Simulation summary

- Ba2InZrS5 in Cmc21: r²SCAN+rVV10 elastic stiffness C44 25.0 GPa, elastic stiffness C55 37.2 GPa, elastic stiffness C66 31.3 GPa
- In2Ba4O in I41/amd, No. 141: r2SCAN elastic stiffness C11 56.3 GPa, elastic stiffness C12 21.1 GPa, elastic stiffness C13 20.9 GPa, elastic stiffness C33 51.8 GPa, elastic stiffness C44 15.9 GPa, elastic stiffness C66 24.0 GPa
- ZrSi2O6 in C2/c, No. 15: r2SCAN elastic stiffness C46 -7.3 GPa
- C24H16HgMn2N4S6Sb2 in P-1, No. 2: r²SCAN+rVV10 elastic stiffness C24 -1.5 GPa, elastic stiffness C25 -1.8 GPa, elastic stiffness C26 5.7 GPa, elastic stiffness C34 7.1 GPa, elastic stiffness C35 -0.5 GPa, elastic stiffness C36 2.7 GPa
- IrNbSi in Pnma, No. 62: r2SCAN elastic stiffness C44 143 GPa, elastic stiffness C55 145 GPa, elastic stiffness C66 152 GPa
- PtSeS in R-3m, No. 166: r²SCAN+rVV10 elastic stiffness C11 164 GPa, elastic stiffness C12 56.1 GPa, elastic stiffness C13 22.4 GPa, elastic stiffness C33 27.3 GPa, elastic stiffness C44 10.3 GPa, elastic stiffness C14 2.5 GPa
- C20H14CdN16S2 in P-1: r²SCAN+rVV10 elastic stiffness C11 23.1 GPa, elastic stiffness C12 12.6 GPa, elastic stiffness C13 15.3 GPa, elastic stiffness C22 33.8 GPa, elastic stiffness C23 14.2 GPa, elastic stiffness C33 42.6 GPa
- L21 Cu2ZnAl in Fm-3m: r2SCAN elastic stiffness C11 158 GPa, elastic stiffness C12 127 GPa, elastic stiffness C44 115 GPa